Crystal, Symmetry, System, Method, Result
NaU2Hf4P7 (sodium uranium hafnium phosphide), P63/mmc, -, r²SCAN, volume 20.1 Å³ per atom
CuBS2, Pca21, -, "the study of doping limits (r2SCAN, against HSE06's band edges)", p-type doping limit above the valence-band top -0.63 eV; n-type doping limit below the conduction-band bottom 1.78 eV
PrBi8Fe7(BO3)16, R-3, -, r2SCAN+U, bulk modulus 146 GPa
Sn8W8O33 (tin tungsten oxide), P1, -, r2SCAN+U, formation energy -1.95 eV per atom
Zr2Ta2C3N, I4/mmm, -, r²SCAN, density 10.43 g/cm³; energy above competing phases 38 meV/atom; cohesive energy 7.94 eV/atom; states at Fermi level 0.22 per eV per atom
AgMg2GaS4 (silver magnesium gallium sulfide), I-42m, (101) surface plane, r²SCAN, surface energy 0.65 J/m²
Ba3MgTiWO9, P63mc, -, r²SCAN, density 6.53 g/cm³; energy above competing phases 10 meV/atom; cohesive energy 6.20 eV/atom
Ga2SiO4F2, Pnma, -, r²SCAN, formation energy -2.65 eV per atom